Computed values

ordered Mg0.25Cd0.5Zn0.25Se [P3m1], (11-20) slab, film 4.2 angstroms in thickness by HSE06 hybrid DFT -> mean distance to the nearest neighbour 2.490 Å, distance between the film's outermost nuclei 2.668 Å, shortest distance between two atoms 2.390 Å